DFT results

[BEEF-vdW] Au6CuInSn8 in P-3m1 (remark: doubtful): electronic density of states near the Fermi level (within about 0.4 eV) = 0.399 states/eV per atom
[DFT (PBEsol)] tetragonal Nb2VO6 in #136, neutral vacancy on the O sublattice (v_O) (site 2 of 2), 36-atom cell (remark: not the ground state): electronic density of states near the Fermi level (within about 0.4 eV) = 0.427 states/eV per atom, degree of spin polarisation around EF = 44.20 %, total magnetization of the cell = 7.915 μB, largest on-site spin moment = 1.573 μB